According to DFT-r2SCAN, HfZnNa2O4 [C2/m, #12] (shear strain of +2.4% between the [010] and [100] directions) has a lowest optical phonon at the zone centre (negative if imaginary) of 107.5 cm⁻¹. According to DFT-r2SCAN, ZnCuAs [F-43m, #216] has a theoretical band gap of 0.0 eV. Measurements on unstrained SiC (4H, P63mc) find a band gap of 3.25 eV (298 K). According to GW (G₀W₀@PBE), 4H-silicon carbide (ε_[1-100] = +1.6%, uniaxial) has a theoretical band gap of 3.0 eV. At the MACE-MPA-0 (machine-learned potential) level, Gd2GaAlO6 [R3] shows a formation energy of -3.0 eV/atom. At the DFT-PBEsol level, AlInN2 [P3m1, #156] ((0001) in-plane biaxial strain of +0.8%) (remark: without LO-TO splitting) shows a highest zone-center phonon of 699 cm-1. According to DFT-PBEsol, a sheet of HfMoS4 has a work function of 6.2 eV. At the DFT-PBE level, Zn2CdMg3O6 [P3m1, #156] shows a hole mass (harmonic mean over directions) of 0.828 m_e, a shear modulus (Hill average) of 37.01 GPa, a Young's modulus (Hill average) of 100.1 GPa, an elastic constant C11 of 167.5 GPa and an elastic constant C12 of 88.51 GPa. At the SevenNet-l3i5 (machine-learned potential) level, Al2GaInAs2Sb2 [Pm, #6] (ε_biax = +2.4% in the (001) plane, all other strains zero) shows an energy relative to the unstrained cell of 10.69 meV/atom and a mean in-plane stress, positive in tension of 2.398 GPa. At the DFT-PBE level, a sheet of BiSb3Se4Te2 (biaxial in-plane strain ε = +0.8%) shows a mean distance to the nearest neighbour of 2.857 Å, a height between the outermost atoms of 7.198 Å, a shortest distance from Sb to its first shell of neighbours of 2.712 Å and a longest distance from Sb to its first shell of neighbours of 3.147 Å. According to vdW-DF, CuRhCs4C4 [P-3m1, #164] ((11-20) in-plane biaxial strain of +1.5%) has an energy relative to the unstrained cell of 4.634 meV/atom and a mean in-plane stress, positive in tension of 1.615 GPa. At the LAK level, CrTaC2 [R-3m, #166] (remark: doubtful: it includes the strain energy of another functional's geometry) shows a formation energy of -0.2 eV/atom. At the PBE+D3(BJ) level, SnHfS4 [P-3m1, #164] (ε_biax = +2.4% in the (0001) plane, all other strains zero) shows an energy relative to the unstrained cell of 12.50 meV/atom and a mean in-plane stress, positive in tension of 3.580 GPa.